First-principles data

Q: What does PBEsol give for the (100) surface of Y3Ge2 (P4/mbm) (11.3 Å film)?
A: The surface energy per unit area is 1.41 J/m^2.

Task: estimate the HSE03 result for the (100) face of FeF<sub>2</sub> (C2/m, No. 12) (7.7 Å thick film) (remark: not the ground state; doubtful: it includes the strain energy of another functional's geometry).
Answer: surface energy per unit area 0.42 J/m^2